First-principles data

[r2SCAN+rVV10] MgZn3S4 (P-43m): D_calc = 3.60 g/cm^3, ΔE vs. competing phases = 27 meV/atom, cohesive energy per atom = 3.52 eV/atom